Computed values

Calculations on cyclo[C(C(C)(CH3))CCC(CH)CHCH] adsorbate on the (0001) surface of ruthenium with r2SCAN+rVV10//rev-vdW-DF2 (remark: the same calculation in rev-vdW-DF2 missed its lab check) yield a ΔE_form (ref. CH4(g) and H2(g)) of 11.18 eV. Calculations on the gas-phase addition WOCl4 + NH3 → W(NH2)(OH)Cl4 with ωB97M-V//ωB97X-D3(BJ) (remark: not checked against measurements) yield a ΔH of reaction at 298 K of 35.7 kJ/mol, a reaction Gibbs free energy (T = 100 °C, p = 1 bar) of 89.9 kJ/mol, a reaction Gibbs free energy (T = 200 °C, p = 1 bar) of 104.3 kJ/mol, a reaction Gibbs free energy (T = 300 °C, p = 1 bar) of 118.4 kJ/mol and a reaction Gibbs free energy (T = 400 °C, p = 1 bar) of 132.2 kJ/mol. With r2SCAN, we obtain for S on O's site in ferroelectric LiTaO3 (R3c) a minimum S–O interatomic distance in charge state +4 of 1.61 angstrom, a magnitude of the S displacement from its lattice site for defect charge +4 of 1.45 angstrom, a minimum S–O interatomic distance in charge state +2 of 1.69 angstrom, a magnitude of the S displacement from its lattice site for defect charge +2 of 0.73 angstrom, a minimum S–Li interatomic distance in charge state 0 of 2.20 angstrom and a magnitude of the S displacement from its lattice site for defect charge 0 of 0.36 angstrom. Calculations on the etch step *ZnBr + HBr(g) → *ZnBr-Br + H (on 1 O) (HBr splitting its H-Br bond; once the site has reacted with 1 HBr) on bare amorphous InGaZnO4 (at a site with one Zn that starts bonded to O at 1.95, O at 2.03, O at 2.04 and Br at 2.41 Å, 1.16 nm² cell) with transition-state theory on HSE06-D3(BJ)//r2SCAN+rVV10 (remark: not checked against measurements; a barrierless path may exist; one patch of a glass that a learned potential made) yield a log10(r/s⁻¹) for barrier crossing per vacant site from the gas at 1 Torr and 600 °C of 4.2. With r2SCAN+rVV10, we obtain for a cubic MgO (210) slab model (rock salt, Fm-3m, 9 cation layers, no substrate) (bare) (remark: not checked against measurements) a ⟨q_Bader⟩ of cations in cation layer 1 (surface layer = 1, average of both faces) of 1.67 e, a ⟨q_Bader⟩ of cations in cation layer 2 (surface layer = 1, average of both faces) of 1.66 e, a ⟨q_Bader⟩ of cations in cation layer 3 (surface layer = 1, average of both faces) of 1.67 e, a ⟨q_Bader⟩ of cations in cation layer 4 (surface layer = 1, average of both faces) of 1.67 e and a ⟨q_Bader⟩ of cations in cation layer 5 (surface layer = 1, average of both faces) of 1.67 e. Calculations on the point defect Mn_Hf in monoclinic hafnium oxide (net spin 5 μB at charge +2 and 4 μB at charge +1) with DD-r2SCAN + one-dimensional multiphonon theory with HSE06 coupling (remark: the spin is unsure; the host also self-traps holes; from an extrapolated curve; such values missed their lab check badly, and real capture can be far faster) yield a σp (direct multiphonon, 300 K, q = +1) of 3.5e-17 cm². Calculations on rutile-type TiO2 with 2 substitutional Al on the Ti sublattice and 1 vacancy on the O sublattice per 16-formula-unit cell (lowest arrangement found, (101) film strained 50% of the way to the lattice of MoO2, space group P1, the ideal rutile cell's axes, single domain at 0 K and fixed strain) with LDA (remark: the same calculation in r2SCAN+rVV10 missed its lab check; the rutile cell can't hold a distortion that may lower it; for one orientation of the dopants; the cell is polar, so this may be a frozen ferroelectric's response; undoped rutile TiO2 comes out much too soft) yield a smallest eigenvalue of the static dielectric tensor of 74.0, an intermediate principal static dielectric constant of 114 and a largest eigenvalue of the static dielectric tensor of 221. With r2SCAN+rVV10, we obtain for t-KNbO3(001) (space group P4mm) between Ru-terminated RuAl(001) electrodes in short circuit (17 cation planes thick, ending in KO, CsCl-type RuAl strained to fit the film, abrupt single-domain model, planes counted from the interface that the polarization points away from) (remark: not checked against measurements; the electrode is strained by up to 5.8%) a layer-projected DOS at the Fermi energy, cation layer 13 of 0.00089 per eV per cation, a layer-projected DOS at the Fermi energy, cation layer 14 of 0.082 per eV per cation, a layer-projected DOS at the Fermi energy, cation layer 15 of 0.0029 per eV per cation, a layer-projected DOS at the Fermi energy, cation layer 16 of 0.32 per eV per cation and a layer-projected DOS at the Fermi energy, cation layer 17 of 0.032 per eV per cation. Calculations on SF6/a-SiO2 with 4.1 surface OH groups per nm² (coverage 0.69 per nm², intact) with HSE06-D3//r2SCAN+rVV10 (remark: the same calculation in r2SCAN+rVV10 missed its lab check; one small patch, and a learned potential made the glass; the surface is metastable, as it has a lower form) yield an E_slab+ads − E_slab − E_ads,free of -0.38 eV. Calculations on gaseous [Zn(vinyl)Cl]2 with PBE0-D3(BJ) yield a dipole moment μ of 0.00 D, an E_HOMO of -7.78 eV, a calculated ΔE_HOMO-LUMO of 6.95 eV, a zero-point vibrational correction of 226.9 kJ/mol, a standard entropy S° at 298 K of 475 J/(mol K) and a harmonic IR peak position of the most intense band of 308 cm⁻¹. With r2SCAN, we obtain for off-center substitutional C at the Ni site in Ni2Si (dinickel silicide) (Pnma) (the 4c Ni site whose nearest neighbor is Si at 2.29 Å) a relaxation volume in a 192-site supercell of 0.2 Å3, a shortest defect–Ni distance of 1.93 angstrom, a distance of the C defect atom from the centre of its site of 1.15 angstrom and a Bader net charge of the carbon atom forming the defect of -2.07 e. Calculations on the point defect Mg_Si in 4H-silicon carbide (P63mc) (on the quasi-cubic site of Si, net spin 1 μB at charge -1 and 0 μB at charge -2) with HISS (remark: from an extrapolated curve; such barriers missed their lab check, and real ones can be far lower) yield a classical h⁺ capture barrier (CCD curve crossing, q_initial = -2) of 0.65 eV. Calculations on the point defect Mn_Si in beta-silicon nitride (P63/m) (charge -2, spin 5/2, about Cs symmetry) with PBEsol on HSE06 geometries yield a total spin population on the Mn atoms of 4.24 electrons, a total spin population on the N atoms of 0.56 electrons and a total spin population on the Si atoms of 0.20 electrons. With HSE06 ΔSCF on r2SCAN geometries, we obtain for a metal with a share of the trapped electrons at an O vacancy (charge 0) in a-InZnO (In:Zn = 1:1) (remark: not checked against measurements; a learned potential made the glass; some sites may ionize in a larger cell; some sites aren't minima in HSE06; some sites include a lasting rearrangement of the glass) an average In 3d chemical shift for indium bonded to 5 O (4 sites, relative to the mean indium binding energy in the defect-free film) of -0.26 eV, a Zn 2p ⟨ΔEb⟩ over 8 Zn sites (zero at the mean Zn binding energy of the film without defects) of 0.11 eV, a Zn 2p CLS (min. of 8 Zn sites, site BE minus average Zn BE in the defect-free film) of -0.23 eV, a shift in Zn 2p core-electron binding energy (ΔCEBE) from the Zn average of the film without defects, maximum of 8 zinc sites of 0.50 eV and a Zn 2p binding energy shift scatter (1σ, 8 sites where the selected atom is Zn) of 0.27 eV. Calculations on a loss peak (mostly the Si-H stretch of SiH bonded to three Si) in the infrared difference spectrum (after less before, reacting groups only, field normal to the surface, 20 cm-1 line width) of the step SiH3* → SiH* + H2(g) (at two bonded surface atoms (Ge-SiH3 and Ge-H)) on (110)-oriented silicon with hydrogen surface termination outside the reaction site (1.3 nm² cell) with r2SCAN+rVV10 (remark: the product may have lower forms) yield a wave number (harmonic) of 2157 cm⁻¹. Calculations on wurtzite AlN with 8.33% Zn and 8.33% Zr on the cation sublattice ((0001) film at -3% biaxial strain, one quasi-random Al40Zn4Zr4N48 cell) with PBEsol (remark: the same calculation in r2SCAN+rVV10 missed its lab check) yield a thickness-extensional coupling factor squared, k_t² of 4.3 %.